Computed values

When half-Heusler IrMnSb is calculated with PBEsol+SOC, the D(E) averaged from about 0.2 eV below to about 0.2 eV above EF is 0.423 states/eV per atom, the avg. Fermi velocity vF is 4.368 10⁵ m/s and the largest atomic spin magnetic moment is 3.183 μB.
When Al3Cu2 (P-3m1) is calculated with DFT (PBEsol), the D(E) averaged from about 0.2 eV below to about 0.2 eV above EF is 0.267 states/eV per atom.
When Co3Cu (P-6m2) is calculated with DFT (PBEsol), the D(E) averaged from about 0.2 eV below to about 0.2 eV above EF is 0.981 states/eV per atom, the avg. Fermi velocity vF is 2.791 10⁵ m/s, the spin polarization around the Fermi energy is -65.59 %, the largest atomic spin magnetic moment is 1.551 μB, the isotropically averaged Drude plasma energy is 5.741 eV and the basal-plane Drude plasma energy ħω_p is 5.989 eV.
When TaRuCoAl (P4mm) (at 2 gigapascals) is calculated with DFT (PBEsol), the D(E) averaged from about 0.2 eV below to about 0.2 eV above EF is 0.568 states/eV per atom and the avg. Fermi velocity vF is 3.319 10⁵ m/s.
When LiFe2CuO6 (R32) (at the lattice parameters of LiOs2CuO6) is calculated with AM05, the D(E) averaged from about 0.2 eV below to about 0.2 eV above EF is 0.517 states/eV per atom, the spin polarization around the Fermi energy is 13.24 % and the largest atomic spin magnetic moment is 2.337 μB.
We ran DFT (PBE) on PdIn (Pm-3m) (at 6 gigapascals) and found that its D(E) averaged from about 0.2 eV below to about 0.2 eV above EF is 0.350 states/eV per atom and its avg. Fermi velocity vF is 9.979 10⁵ m/s.
When a nanosheet of SbTe2 is calculated with DFT (PBE), the D(E) averaged from about 0.2 eV below to about 0.2 eV above EF is 0.750 states/eV per atom.
When TaMo (R-3m) is calculated with WC, the D(E) averaged from about 0.2 eV below to about 0.2 eV above EF is 0.911 states/eV per atom.